DFT results

TASK predicts that nitrogen vacancy near the Al2SiO5/GaN(0001) interface (6.2 Å into the GaN from interface 2 (N-face (000-1) GaN against Al2SiO5), site bonded to 4 Ga) (remark: one site in one model; shallow levels aren't counted) has an equilibrium trap charge state with the Fermi level at E_v of GaN of 1 e and a thermodynamically stable charge state at E_F = E_CBM in GaN of -1 e. TASK predicts that an N dangling bond (backed by two Si) with O in place of the N near the interface of Si3N4 on the polar faces of GaN (2.5 Å into the amorphous Si3N4 from interface 2, the N face, (000-1), of GaN against Si3N4) (remark: one site in one model; shallow levels aren't counted; its depth differs with its charge) has an equilibrium trap charge state with the Fermi level at E_v of GaN of 1 e and a thermodynamically stable charge state at E_F = E_CBM in GaN of 0.00 e.